Simulation summary

HSE06-D3//r2SCAN+rVV10 predicts that adsorbed MoO$_{2}$Cl$_{2}$ on clean GaSb(110) (not dissociated, surface concentration 0.63E14 cm-2) (remark: the same calculation in r2SCAN+rVV10 missed its lab check) has an adsorption energy (negative if bound) of -1.58 eV.

r2SCAN meta-GGA predicts that an extra Ir atom in amorphous Si4O5N2 (charge +2, mean over cells' lowest sites) (remark: a learned potential made the glass) has a Bader charge of Ir of 0.61 e and a net spin moment of 1 μB.